Calculated properties

## Q³ α-cristobalite SiO<sub>2</sub>(101) surface (4.9 SiOH nm⁻²), band of the O-H stretch of weakly hydrogen-bonded OH bonded to Si (one mode per cell) at the reacting site before the step O-Hf(C5H5)(OH)2* + H2O → O-Hf(OH)3* + CpH (earlier: HfCp(NMe2)3 binds at O-H and loses NMe2 as HNMe2, then H2O replaces the grafted group's NMe2 with OH, releasing HNMe2 (twice)), 1.6 nm² per periodic cell
rev-vdW-DF2 results
remark: such values missed their lab check in r2SCAN+rVV10
harmonic frequency ω: 3487 cm⁻¹